Simulation summary

bare C54-phase TiSi2(001), reaction Ru(tmm)(CO)3 → Ru(tmm)(CO)2* + CO* (Ru(tmm)(CO)3 = tricarbonyl(trimethylenemethane)ruthenium) at a full inhibitor layer of (dimethylamino)trimethylsilane (bound by SiMe3(NMe2) → SiC3H9* + C2H6N*; 1.3 per nm²), 1.57 nm² supercell
functional: optB88-vdW//r2SCAN+rVV10
remark: not checked against measurements; from a constrained structure, not a true saddle; the inhibitors move aside, over an unknown barrier; the slab has a lower form
transition-state energy (relative to the separated reactants): -0.87 eV
shift of the transition-state energy by the inhibitor (inhibited less uninhibited surface, each at its best site): 1.31 eV

clean (100) surface of silicon with p(2×2) ordering of buckled dimers, surface Si atom (bonded to 3 Si, and to N of the adsorbate; 0.4 Å below the adsorbate-free surface's top heavy atom; one of 2 alike) beside intact adsorbed SiH2(NMe2)2, adsorbate coverage of 0.85 per nm²
functional: r2SCAN+rVV10
remark: partly dissociated, with a bond stretched by over 18%
shortest bond length Si-Si: 2.34 Å
longest bond length Si-Si: 2.38 Å
bond length Si-N (to the adsorbate): 1.87 Å

low-density amorphous InGaZnO4 (5.24 g/cm³), O atom (bonded to 1 Ga and 2 Zn at 1.77 to 1.95 Å), no defects, quench #7
functional: HSE06 on r2SCAN geometries
remark: such values missed their lab check; a learned potential made the glass
quadrupole coupling C_Q of ¹⁷O: 4.89 MHz

non-crystalline Ta2O5 with 4.7 surface OH groups per square nanometer, tricarbonyl(trimethylenemethane)ruthenium adsorbed on a full inhibitor layer of aniline (bound by aniline + OH* → C6H6N* + H2O; 3.9 per nm²), 1.27 nm² supercell
functional: r2SCAN+rVV10
remark: one patch of a glass that a learned potential made; the slab has a lower form
shortest distance from the molecule's C to an inhibitor's H: 2.69 Å
height of the precursor's Ru above the undisturbed layer's top heavy atom: 0.5 Å
net Bader charge of the adsorbed molecule: -0.04 e